1. formation of Mo(CH3NCH2)(N(CH3)2)3* and H* from Mo(N(CH3)2)4* on the (110) surface of Mo with O preadsorbed at an areal density of 11.4 nm⁻², surface cell area 1.75 nm²: harmonic transition-state theory on optB88-vdW//rev-vdW-DF2 (remark: the same calculation in rev-vdW-DF2 missed its lab check on clean surfaces' barriers; includes a transfer of charge that depends on the cell, and is probably overstated; an adsorbed state may be short-lived; it may split as it lands; the layer has a lower arrangement that the search missed; may be too fast, as any rise to the separated fragments isn't counted) log10 of the forward rate constant in s⁻¹ (200 °C) 5.4, log10 of the forward rate constant in s⁻¹ (300 °C) 6.4, log10 of the forward rate constant in s⁻¹ (400 °C) 7.2
2. Al (Fm-3m), open step along [11-2] on the (111) surface, unreconstructed, one layer high, from the vicinal (243) surface with terraces 8.5 Å wide: DFT-PBEsol lowering of the step energy by relaxation (per period) 71 meV, number of missing neighbours per period (within 3.41 Å, beyond the terraces') 4, step period 4.92 Å, step height 2.32 Å
3. Al3Sc (Pm-3m), dissolved Mo, rich limits set by the pure elements or spontaneous vacancies, ignoring other compounds: PBEsol on r2SCAN geometries (remark: the same calculation in r2SCAN missed its lab check) equilibrium activation energy of diffusion by Al vacancies, from its most stable site (Al-rich) 4.51 eV, equilibrium activation energy of diffusion by Al vacancies, from its most stable site (Sc-rich) 2.76 eV
4. the gas-phase dissociative ionization e⁻ + TiF4(thf) → TiF3(thf) + F⁺ + 2 e⁻, thf: tetrahydrofuran: ωB97M-V//ωB97X-D3(BJ) (remark: not checked against measurements) thermochemical threshold energy at 0 K 22.68 eV
5. β-Si3N4 (P63/m), vacancy of N next to interstitial H, charge -1, spin 1/2, on the N site with 3 Si at a mean 1.74 Å, about C1 symmetry, nucleus: Si with 4 N at 1.71 to 1.74 Å, 5.48 Å from the atom with the most spin: hybrid DFT (HSE06) (remark: this charge is never the stable one; the isotropic part lacks core polarization) principal ²⁹Si hyperfine value (smallest in size) -33.9 MHz, principal ²⁹Si hyperfine value (middle in size) -34.0 MHz, principal ²⁹Si hyperfine value (largest in size) -40.1 MHz
6. amorphous InGaZnO4 of low density (5.24 g/cm³), O atom (neighbours Ga at 1.87 Å (which has 4 O), Zn at 2.08 Å (4 O), Zn at 2.13 Å (4 O), In at 2.19 Å (6 O)), defect-free, quenched sample 2: HSE06 ΔSCF on r2SCAN geometries (remark: not checked against measurements; a learned potential made the glass) core-level O 1s binding-energy shift (relative to its element's mean in the defect-free film) 0.23 eV
7. gas-phase reaction HfCp2Cl2 + HOSiH2OSiH2OH → Hf(OSiH2OSiH2OH)CpCl2 + CpH, second reactant: a molecular model of a pair of neighbouring silanols; surface modeled: silica: transition-state theory with Eckart tunneling on r2SCAN-D4//ωB97X-D3(BJ) (remark: not checked against measurements; a proton relay through the neighboring OH wasn't searched, and can be far lower) log10 of the rate constant in cm³ molecule⁻¹ s⁻¹ (100 °C, high-pressure limit) -20.1, log10 of the rate constant in cm³ molecule⁻¹ s⁻¹ (200 °C, high-pressure limit) -19.5, log10 of the rate constant in cm³ molecule⁻¹ s⁻¹ (300 °C, high-pressure limit) -19.0, log10 of the rate constant in cm³ molecule⁻¹ s⁻¹ (400 °C, high-pressure limit) -18.7
8. clean monoclinic HfO2(-111) surface, surface Hf atom (bonded to 6 O, and to Cl of the adsorbate; 1.4 Å below the adsorbate-free surface's top heavy atom; one of 4 alike) beside intact adsorbed HfCl4, at a coverage of 0.76/nm²: r2SCAN on r2SCAN+rVV10 geometries (remark: partly dissociated, with a bond stretched by over 18%) Bader charge of Hf (ground state) 2.62 e, Bader charge of Hf (with the core hole, counting its charge) 2.75 e, range of the initial-state Hf 4f7/2 shifts over the like atoms (highest less lowest) 0.29 eV
9. gaseous CH3C(CH3)C(CH3)CH3, 10 Pa in 100 Pa of N2: unimolecular rate theory on r2SCAN-D4//PBE0-D3(BJ) (remark: the same calculation in ωB97M-V missed its lab check on main-group rates; faster routes may be missing) log10 of the total one-step unimolecular decomposition rate in s⁻¹ (100 °C) -20.4, log10 of the total one-step unimolecular decomposition rate in s⁻¹ (200 °C) -13.4, log10 of the total one-step unimolecular decomposition rate in s⁻¹ (300 °C) -8.8, log10 of the total one-step unimolecular decomposition rate in s⁻¹ (400 °C) -5.5, temperature at which the total one-step unimolecular decomposition rate reaches 0.01 s⁻¹ 555 °C
10. quartz (silicon(IV) oxide) (#154), As replacing O, spin magnetic moments of 0 and 1 μB in charge states +1 and 0, respectively: DFT (r2SCAN) (remark: the spin is unsure; a lower state was found; such values missed their lab check) relaxation energy (charge +1, from the geometry of charge 0) 0.89 eV, Huang Rhys factor (charge +1, from the geometry of charge 0) 31, effective phonon energy (charge +1, along the +1/0 configuration coordinate) 19 meV, relaxation energy (charge 0, from the geometry of charge +1) 1.09 eV, Huang Rhys factor (charge 0, from the geometry of charge +1) 38, effective phonon energy (charge 0, along the +1/0 configuration coordinate) 22 meV
11. thermal CoSi2 ALD on Si-terminated CoSi2(111) with the β-diketonate precursor Co(acac)3 pulsed before the co-reactant SiH3N(CH3)2, doses: 10 Pa for 2 s then 100 Pa for 10 s, with 5 s purges, acac: acetylacetonate: a mean-field microkinetic model on optB88-vdW//rev-vdW-DF2 (worse than guessing on published processes) (remark: this model missed its lab check; growth from the precursor alone may be false; the model has no sink for the precursor's carbon, so any that stays limits growth; no growth of CoSi2, with solid SiO2 favoured; that may be false, as this functional puts deposition too far uphill; not yet steady) net Co growth per cycle (300 °C) 0.012 atoms/nm², net Si growth per cycle (300 °C) 0.024 atoms/nm², net Co growth per cycle (400 °C) 0.0064 atoms/nm², net Si growth per cycle (400 °C) 0.013 atoms/nm²
12. gaseous Ru(CO)3(PF3), name: tricarbonyl(trifluorophosphine)ruthenium: PBE0-D3(BJ)//ωB97X-D3(BJ) (remark: not checked against measurements) vertical ionization energy 8.41 eV, adiabatic ionization energy 7.48 eV, vertical electron affinity 1.65 eV, adiabatic electron affinity 2.16 eV, anion vertical detachment energy 2.75 eV
13. the reaction CH3CH2CH2* → CH3CHCH2* + H* on Ir(211): RPBE//rev-vdW-DF2 activation barrier from the adsorbed reactant 0.32 eV
14. gas-phase reaction SiMe(OMe)3 → SiMe(OMe)2 + OMe: a collision-limit estimate on ωB97M-V//PBE0-D3(BJ) (remark: not checked against measurements) log10 of an upper bound on the high-pressure rate constant in s⁻¹ (200 °C) -37.4, log10 of an upper bound on the high-pressure rate constant in s⁻¹ (300 °C) -27.5, log10 of an upper bound on the high-pressure rate constant in s⁻¹ (400 °C) -20.6
15. single Ru adatom on the Cu(111) surface alloy with 25 at.% Pt in the outermost layer: DFT-PBEsol (remark: the same calculation in r2SCAN+rVV10 missed its lab check on metal adatoms; the added element's arrangement is assumed) adsorption energy from the free atom (negative if bound) -3.933 eV
16. third transition state in the aqueous cleavage of the Al-O bond of Al(OH)F(H2O)-OAl(OH)2(H2O) (a cluster model of Al2O3) by H2O2 (keeping its O-O bond), 3 further explicit waters, etchant at 1 mol/L, a path on which the metal first binds the new group; at this point: Al-O breaks: ωB97M-V/SMD//B3LYP-D4 Al-O Wiberg bond order (bond to the leaving group) 0.08, intrinsic atomic orbital charge on the central Al 1.52 e, intrinsic atomic orbital charge on the leaving O -0.91 e
17. diamond cubic Si (Fd-3m), interstitial S, in the lowest form on its migration path: DFT-PBEsol (remark: the same calculation in r2SCAN missed its lab check) lowest principal value of the elastic dipole (positive if it expands the crystal) (charge 0) 3.0 eV, middle principal value of the elastic dipole (positive if it expands the crystal) (charge 0) 4.8 eV, highest principal value of the elastic dipole (positive if it expands the crystal) (charge 0) 21.2 eV
18. beta-gallium sesquioxide (#12), C replacing O, threefold-coordinated O site with two tetrahedral Ga neighbors, neutral charge state, C relaxed off-center, defect concentration 1×10²⁰ cm⁻³: HSE06 (partly with r2SCAN force constants) + T-matrix and Boltzmann transport (remark: the same calculation in r2SCAN missed its lab check; the longest shear waves are probably too slow) mean phonon-defect scattering rate (1 THz) 0.20 ns⁻¹
19. *CH2CO + *O → *CHCO + *OH on W(110): optB88-vdW//rev-vdW-DF2 (remark: the same calculation in rev-vdW-DF2 missed its lab check) activation barrier from the separately adsorbed reactants 1.70 eV
20. monoclinic zirconium(IV) oxide, Zr-site vacancy, spin magnetic moments of 0 and 1 μB in charge states -2 and -3, respectively, metastable in charge state -2: HISS (remark: one charge is never the lowest (negative U); a lower electronic state was found; one vibration describes it poorly; from an extrapolated curve; such barriers missed their lab check, and real ones can be far lower) Marcus capture barrier (electron capture at charge -2) 0.00 eV
21. Cl_O in amorphous In-Ga-Zn-O (In:Ga:Zn = 1:2:1), O site with Zn–O = 1.99 Å, In–O = 2.16, 2.23 Å and Ga–O = 2.18 Å before defect formation: HISS (remark: a learned potential made the glass; not checked against measurements; one site in one model; includes a lasting rearrangement of the glass) transition level below conduction band (+1/-1) 0.21 eV
22. bare Ru(0001), reaction Ru(tmm)(CO)3 → Ru(tmm)(CO)2* + CO* (Ru(tmm)(CO)3 = tricarbonyl(trimethylenemethane)ruthenium) at a full inhibitor layer of methanethiol (bound by MeSH → CH3S* + ½ H2; 6.3 per nm²), less one molecule per cell,, 1.57 nm² cell, gas at 10 Pa: transition-state theory on rev-vdW-DF2//r2SCAN+rVV10 (remark: not checked against measurements; a spectator ligand has slipped on or left its metal; from a constrained structure, not a true saddle; the inhibitors move aside, over an unknown barrier; the top may be a constrained point on the way into the layer; with estimated vibrations) log10 of the net rate per site in s⁻¹, ignoring competing reactions (150 °C) -13.9, log10 of the net rate per site in s⁻¹, ignoring competing reactions (250 °C) -11.5, log10 of the net rate per site in s⁻¹, ignoring competing reactions (350 °C) -9.9
23. rocksalt MgO, (111) epilayer, in-plane strain -1%, space group R-3m, pseudocubic a ≤ b ≤ c, monodomain, strain clamped, T = 0 K: DFT (LDA) (remark: not checked against measurements; r2SCAN+rVV10 misses the rise in permittivity seen in real (Be,Mg)O films) mean static permittivity 9.00, static permittivity normal to the film 9.02, static permittivity along a 9.00, static permittivity along b 9.00, static permittivity along c 9.00
24. surface-hydroxylated α-Al2O3(0001) with bridge-bonded OH at an areal density of 15.3 nm⁻², loss peak (mostly the O-H stretch of hydrogen-bonded OH bonded to two Al and Hf; the higher in wavenumber of 2 such) in the infrared difference spectrum (after less before, reacting groups only, field normal to the surface, 20 cm-1 line width) of the step O-H* + O-HfCl3* → (O)2HfCl2* + HCl (earlier: HfCl4 binds at O-H and loses Cl as HCl), cell area 1.4 nm²: r2SCAN+rVV10 (remark: not checked against measurements; the product may have lower forms) infrared intensity lost (per cell, as that of one line of the same height) 5.1 km/mol
25. gas-phase reaction InCl2(NHMe) → InHCl2 + HN=CH2: CCSD(T)//PBE0-D3(BJ) (remark: not checked against measurements) reaction enthalpy at 298 K 105.2 kJ/mol
26. otherwise hydrogen-covered germanium (110) surface, reaction Br* + H* → HBr(g) (recombinative desorption) at two bonded surface atoms (Ge-Br and Sn-H), 1.36 nm² surface cell: transition-state theory on RPBE//r2SCAN+rVV10 (remark: r2SCAN+rVV10 missed its lab check on barriers; the products lie above the transition state) log10 of the rate constant of crossing the barrier in s⁻¹ (300 °C) 1.1, log10 of the rate constant of crossing the barrier in s⁻¹ (400 °C) 2.9, log10 of the rate constant of crossing the barrier in s⁻¹ (500 °C) 4.2
27. the gas-phase ligand exchange Rh(CH2CHCH2)(CO)2 + Si2H6 → RhH(CO)2 + CH2CHCH2SiH2SiH3: PW6B95-D3(BJ)//ωB97X-D3(BJ) (remark: not checked against measurements; a lower saddle may exist) transition-state enthalpy at 298 K (relative to the separated reactants, singlet path, step 1 of 2) 5.1 kJ/mol
28. gaseous RuCp(SiH3)(CO)2, name: dicarbonyl(cyclopentadienyl)(silyl)ruthenium: PBE0-D3(BJ)//ωB97X-D3(BJ) (remark: not checked against measurements) vertical ionization energy 8.33 eV, adiabatic ionization energy 7.83 eV, adiabatic electron affinity 0.42 eV, anion vertical detachment energy 1.45 eV
29. a-WO3 surface (4.1 OH nm⁻²) representing the native oxide of tungsten, reaction O-H* + MoCp2H2 → O-MoH(C5H5)2* + H2 (MoCp2H2 = bis(cyclopentadienyl)dihydridomolybdenum), 1.46 nm² supercell: optB88-vdW//r2SCAN+rVV10 (remark: not checked against measurements; one patch of a glass that a learned potential made) reaction energy (from the separated reactants to the separated products) -1.30 eV
30. the aqueous cleavage of the Si-O bond of Si(OSiH3)2(SiH3)-OSiH3 (a cluster model of silicon's native oxide) by F⁻, 3 further explicit waters, etchant at 1 mol/L, associative path: ωB97M-V/SMD//B3LYP-D4 (remark: this method missed its lab check) Gibbs energy of the reactant complex relative to the separated reactants (25 °C) 43.4 kJ/mol, Gibbs energy of the intermediate relative to the separated reactants (adduct, 25 °C) 28.2 kJ/mol, Gibbs energy of the second transition state relative to the separated reactants (Si-O breaks, 25 °C) 68.5 kJ/mol, Gibbs energy of the product complex relative to the separated reactants (25 °C) 36.8 kJ/mol
31. clean (110) surface of Al0.5Ga0.5As, reaction Ga(CH3)3(g) → Ga(CH3)2* + CH3* (dissociative adsorption; Ga(CH3)2 goes to the As atom and CH3 to the Ga atom) at two bonded surface atoms (bare Ga and bare As), 1.36 nm² surface cell: HSE06-D3(BJ)//r2SCAN+rVV10 (remark: not checked against measurements; one random arrangement of the alloy) reaction energy (from the separated reactants to the product) -1.63 eV
32. Al3Pd2 (#164), randomly placed Al atoms on Pd sites, 6.0 defects per 100 lattice sites, i.e. 15% of the Pd sublattice: r2SCAN on PBEsol geometries rough share of the projected density of states at the Fermi level (on Al) 29 %, rough share of the projected density of states at the Fermi level (on Pd) 71 %